MgLaZnIn (110) (#216), 12.8 Å film
functional: r2SCAN
work function φ: 3.74 eV

TiMoS2Te2 (#187)
functional: LDA
near-Fermi-level density of states (DOS, window half-width ≈ 0.4 eV): 0.640 states/eV per atom

HfZr4MoN6 (#156)
functional: HISS
near-Fermi-level density of states (DOS, window half-width ≈ 0.4 eV): 0.264 states/eV per atom

stannous selenide (SnSe) (#139)
functional: PBEsol
E_form: -0.40 eV per atom
measured: SnSe (Pnma): formation enthalpy = -0.46 eV/atom (298.15 K)

ordered In0.75Ga0.25Se0.75S0.25, Pb substituting for Ga in a sheet, 1 in 4
functional: HSE06
computed widest band gap in the vicinity of the Fermi level: 1.286 eV
computed gap between the highest occupied and lowest unoccupied levels: 0.000 eV

lithium metaplumbate (Li2PbO3) (#15), (010) facet, 13.9 Å film
functional: HSE06
computed energy gap: 2.62 eV

ordered GaTe0.25Se0.25S0.5 (#8)
functional: r²SCAN+rVV10
strong-absorption edge at α = 10 × 10⁴ cm⁻¹: 2.997 eV
R(589 nm): 25.82 %
real refractive index (589 nm): 3.064
extinction coefficient κ (λ = 589 nm): 0.083
real refractive index (193 nm): 2.005
extinction coefficient κ (λ = 193 nm): 2.400

TaSn3S4Se4 (#6), 2D form, 1 layer
functional: r²SCAN+D3(BJ)
work function φ: 5.55 eV

Fe5Co6Al (001) (#71), 11.9 Å film
functional: PBEsol
surface formation energy: 2.77 J m-2

Rh2PdZn3 (110) (#123), 8.4 Å film
functional: HSE06
work function φ: 4.70 eV

Fe3Ge (Fm-3m)
functional: HSE06
computed energy gap: 0.00 eV

Cr2Mn3Al (#123)
functional: PBEsol
a: 2.796 angstrom
length of lattice vector c: 8.508 angstrom
D_calc: 7.383 g/cm³
⟨dNN⟩: 2.390 angstrom
minimum atomic pair distance r_min: 2.344 angstrom

Ta3MoRh2Co2 (#42)
functional: PET-OMat-S (machine-learned potential)
E_form: -0.23 eV per atom

CuIn2AsTe2 (I-4m2), (100) surface, 6.5 Å film
functional: r2SCAN
remark: doubtful
work function φ: 4.52 eV

Y2Ni4CuAs3 (#115)
functional: optB88-vdW
near-Fermi-level density of states (DOS, window half-width ≈ 0.4 eV): 0.566 states/eV per atom

BaCa4Zn (110) (#123), 5.4 Å film
functional: r²SCAN+SOC
remark: doubtful: it includes the strain energy of another functional's geometry
surface formation energy: 0.45 J m-2